First-principles data

Formula & Case & Theory & Remark & Reaction energy (each species adsorbed separately) [eV] \\
\hline
the reaction Mo((CH3)3CN)2(N(CH3)2)2* → Mo((CH3)3CN)(N(CH3)2)2* + (CH3)3CN* on Mo(110) precovered with 9.1 O per nm² & 1.75 nm² cell & rev-vdW-DF2 & this method puts whole depositions too far uphill; the layer rearranges into a higher form than its reference, and a lower one may exist & -2.30 \\